DFT results

transition-state theory on HSE06-D3(BJ)//r2SCAN+rVV10 run on methylated amorphous SiO2 with 2.8 Si-CH3/nm² and 1.4 OH/nm² (model of SiOCH), reaction MeSO3H → O3SMe* + H* (by O-H scission, opening one of the surface's Si-O bonds; MeSO3H = methanesulfonic acid), 1.45 nm² supercell, gas pressure 10 Pa (remark: r2SCAN+rVV10 missed its lab check on sticking probabilities; one patch of a glass that a learned potential made; the slab may have a lower form; with estimated vibrations) finished: log10 of the rate constant of the reaction from the adsorbed state in s⁻¹ (250 °C) = -2.7
r2SCAN+rVV10//rev-vdW-DF2 run on reaction MoHCp2* → MoCp2* + H* on Mo(110) (remark: this method puts whole depositions too far uphill) finished: reaction energy (each species adsorbed separately) = -0.17 eV
r2SCAN on r2SCAN+rVV10 geometries run on amorphous Si40O40N18C10H14 cell representing SiOCN with 11 at.% H, reaction Si-C + H2O → Si-OH + H-C of one molecule with one Si-C bond, lowest located in a site search for this bond type (remark: the same calculation in r2SCAN+rVV10 missed its lab check on reaction energies; the glass is a bond-switching model) finished: reaction energy (from the free gas and the empty glass, negative if favourable) = -2.96 eV
scalar-relativistic Hartree-Fock run on an isolated pair of neutral Ni and Y atoms, lowest electronic state found, relative to the separate atoms (remark: not checked against measurements) finished: interaction energy (1.2 Å apart) = 42.53 eV, interaction energy (1.3 Å apart) = 27.41 eV, interaction energy (1.4 Å apart) = 18.19 eV, interaction energy (1.5 Å apart) = 12.66 eV, interaction energy (1.6 Å apart) = 9.432 eV, interaction energy (1.8 Å apart) = 5.899 eV
LAK on r2SCAN geometries run on amorphous 2:1:2 indium-gallium-zinc oxide, O atom (bonded to 3 In and 1 Zn; 2.94 Å from the defect) at interstitial H (charge -1; as a hydroxyl; nearest metals In at 2.6 Å, Zn at 2.7 Å, In at 2.7 Å, In at 2.7 Å and In at 2.8 Å) (remark: such values missed their lab check; a learned potential made the glass; it may ionize in a larger cell; metals trap two of the electrons, and in HSE06 such forms are almost never as stable as charge +1; includes a lasting rearrangement of the glass) finished: quadrupole coupling C_Q of ¹⁷O = 1.88 MHz
CCSD(T)//ωB97X-D3(BJ) run on gaseous AsMe2(iPr), name: isopropyldimethylarsine finished: vertical ionization energy = 8.48 eV, adiabatic ionization energy = 7.85 eV
LAK on r2SCAN geometries run on amorphous 10:1:1 indium-gallium-zinc oxide, O atom (bonded to 3 In; 2.48 Å from the defect) at interstitial H (charge -1; as H on metal; nearest metals In at 2.0 Å, In at 2.0 Å, In at 2.5 Å, In at 3.0 Å and Zn at 3.1 Å) (remark: such values missed their lab check; a learned potential made the glass; usually not the lowest form at this charge) finished: quadrupole coupling C_Q of ¹⁷O = 6.69 MHz
PBEsol + transition-state theory with r2SCAN vibrations run on niobium disilicide [P6_222], native Si interstitial (remark: the same calculation in r2SCAN missed its lab check on diffusion in compounds) finished: log10 of the defect's own diffusion coefficient in cm²/s at 300 °C (along c) = -5.6
harmonic transition-state theory on RPBE//rev-vdW-DF2 run on HCHO* dissociation to CH2* + O* on the CoSi(100) surface exposing both Co and Si finished: log10 of the forward rate constant in s⁻¹ (200 °C) = 7.1, log10 of the forward rate constant in s⁻¹ (300 °C) = 8.1, log10 of the forward rate constant in s⁻¹ (400 °C) = 8.9, log10 of the backward rate constant in s⁻¹ (300 °C, per site at unit coverages) = 4.7, log10 of the reaction probability per collision from the gas (300 °C) = -2.4
r2SCAN+rVV10 run on CF2 adsorbed on the hydroxylated α-Al2O3 (0001) surface (15.3 bridging OH nm⁻²), molecular adsorbate, areal density 0.73 nm⁻² (remark: not checked against measurements) finished: adsorption energy (negative if bound) = -0.69 eV
r2SCAN+rVV10//rev-vdW-DF2 run on Ni(CH2CHCH2)2 adsorbed on Ni(111) (remark: the same calculation in rev-vdW-DF2 missed its lab check on binding energies) finished: harmonic free energy of adsorption at 10 Pa (200 °C) = -1.06 eV, harmonic free energy of adsorption at 10 Pa (300 °C) = -0.78 eV, harmonic free energy of adsorption at 10 Pa (400 °C) = -0.50 eV
rev-vdW-DF2 with HSE06 band edges run on GeSi3 [P-4m2], Re atom occupying a Si lattice site, ordered alloy, 1c site coordinated by 4 Si (mean distance 2.36 Å), elemental reservoirs (remark: not checked against measurements) finished: formation energy with Fermi level in mid gap = 2.55 eV, most stable charge with Fermi level in mid gap = -1 e